Computed values

crystal, symmetry, case, functional, remark, result
gas-phase dissociative electron attachment e⁻ + ScCl3(NCMe) → ScCl2(NCMe)⁻ (rearranged) + Cl, -, NCMe: acetonitrile, B2GP-PLYP-D3(BJ)//ωB97X-D3(BJ), not checked against measurements, thermochemical onset at 0 K 1.67 eV
ion-pair production in the gas phase (e + GaH2F → GaHF⁺ + H⁻ + e), -, -, PBE0-D3(BJ)//ωB97X-D3(BJ), not checked against measurements, thermochemical onset at 0 K 10.58 eV
InCl3 on a free-standing MoS2 monolayer, -, "adsorbed as the whole molecule, 0.72 per square nanometre", RPBE-D3//r²SCAN+rVV10, "not checked against measurements; counts from the monomer, though the vapour can be largely dimers", binding energy to the surface (negative if bound) -0.81 eV
beta-N4Si3, -, "carbon on the silicon site, charge -1, spin 1/2, about C1 symmetry, nucleus: N with 1 C at 1.44 Å and 2 Si at 1.75 to 1.76 Å, 1.44 Å from the atom with the most spin", PBEsol on HSE06 geometries, this charge is never the stable one, isotropic hyperfine parameter A_iso of ¹⁴N -3.61 MHz; b(¹⁴N) in A∥ = a + 2b 2.85 MHz; ¹⁴N quadrupole coupling constant e²qQ/h -3.15 MHz; N↑ − N↓ in the atom's Voronoi cell 0.064 electrons
"F at the Mo/TaN coincidence phase boundary, (110) plane of Mo against the N-terminated (0001) plane of WC-type TaN", -, "one solute atom per 1.05 nm², with TaN strained 1.4% and -0.7% to fit a 15:14 surface-cell match at 0.4° rotation", PBEsol, "not checked against measurements; an idealized interface, with no sites tried inside the TaN", "segregation energy at the most stable site, relative to a substitutional site in bulk Mo (negative = favorable segregation) -1.80 eV"
pre-reaction complex of the gas-phase ligand exchange SiH(CH3)3 + AlH3 → SiH2(CH3)2 + AlH2(CH3), -, total electron spin 0, ωB97X-D3(BJ), -, "entropy difference ΔS vs. free reactants (298 K, 1 bar) -118.6 J/(mol K); silicon–aluminum interatomic distance for the additional bond joining the reactants 3.04 Å; bond order (Mayer) of the additional Si···Al bonding interaction between the reactants 0.16; hydrogen–aluminum interatomic distance for the additional bond joining the reactants 1.86 Å; bond order (Mayer) of the additional H···Al bonding interaction between the reactants 0.23; sum of Hirshfeld charges on the atoms of the first reactant 0.20 e"
adsorbate-free Cu (111) facet, -, "Cl atom (in Cl3MoO; bonded to Mo, and to 2 Cu of the surface) of the adsorbed product of the step MoOCl4 → MoOCl3* + Cl*, 1.14 nm⁻² coverage", PBEsol ΔSCF on r²SCAN+rVV10 geometries, "its lab check passed, but had no case like this; may be in another magnetic state; the product may have lower forms", Cl 2p3/2 core-electron binding energy (CEBE) from EF on a scale anchored to one measured line 198.53 eV
aqueous half-reaction [MoOF3(H2O)2] + e⁻ ⇌ [MoF3(OH)2(H2O)]⁻, -, -, r²SCAN-D4/SMD//B3LYP-D4 with 12 explicit outer waters, the method's mean absolute error on like measurements is 0.30 V, standard potential E° vs. SHE -0.78 V
monoclinic HfO2, P21/c, "interstitial H next to interstitial O, charge 0, spin 1/2, about C1 symmetry, nucleus: Hf with 7 O at 2.03 to 2.26 Å, 2.19 Å from the atom with the most spin", r²SCAN on HSE06 geometries, this charge is never the stable one, N↑ − N↓ in the atom's Voronoi cell -0.010 electrons
neutral B atom interacting with a neutral Ir atom in vacuum, -, "lowest electronic state found, interaction energy divided by the bare nuclear Coulomb repulsion", scalar-relativistic r²SCAN, not checked against measurements, Coulomb screening factor for atoms 0.5 Å apart 0.0539; Coulomb screening factor for atoms 0.6 Å apart 0.0361
the reactant complex of the gas-phase addition MoO2F2 + HCHO → Mo(HCOO)(OH)F2, -, singlet, ωB97M-V//ωB97X-D3(BJ), not checked against measurements, "H_rel (298 K, separated reactants as zero) -43.5 kJ mol⁻¹"
SiH2(NHtBu)2 adsorbed on bare C54-TiSi2(001), -, "adsorbed as the whole molecule, 0.64 per square nanometre", r²SCAN+rVV10, "the thin slab distorts; the surface is metastable, as it has a lower form; at best metastable, as a reacted form is lower in r2SCAN+rVV10", largest change in C-N bond length on adsorption 0.033 Å